Compound; Space group; Theory; V/N [Å^3/atom]
BaSrMg; Imma; PET-MAD-S 1.6 (machine-learned potential); 47